Simulation summary

Crystal	Symmetry	Case	lab value	Theory	Remark	Energy of formation [eV per atom]
Al₃P₂As	P3m1	-	-	DFT (LDA)	-	-0.55
Ge₂Si₃C₃Sn₂	R3m	-	-	DFT-r2SCAN	doubtful: it includes the strain energy of another functional's geometry	0.37
α-cristobalite SiO₂	P4₁2₁2	-	formation enthalpy -909.5 kJ/mol (α-cristobalite, 298 K)	SevenNet-l3i5+D3(BJ) (machine-learned potential)	-	-2.81
FeTaO₄	Cmm2	-	-	LAK	not the ground state; doubtful: it includes the strain energy of another functional's geometry	-2.64
ordered CdSe₀.₇₅Te₀.₂₅	R3̄m	-	-	DFT-PBEsol	-	-0.41
WVSSe₃	-	free-standing 2D crystal	-	DFT-PBEsol	-	-0.69
Sr₂PbHfO₆	P4/mmm	-	-	MACE-MPA-0 (machine-learned potential)	-	-2.63
ordered Ge₀.₅Si₀.₅O₂	P4̄2₁m	-	-	TPSS	-	-2.20
In₄NP₃	Amm2	-	-	PET-OMAD-S (machine-learned potential)	-	-0.05
cubic perovskite PbVO₃	-	-	-	DFT-PBEsol	-	-1.99
Li5AgCl6	C2/m	-	-	PET-OMAD-S+D3(BJ) (machine-learned potential)	-	-1.71
Ba2CaTi3O9	P-3m1	-	-	MACE-MPA-0+D3(BJ) (machine-learned potential)	-	-3.31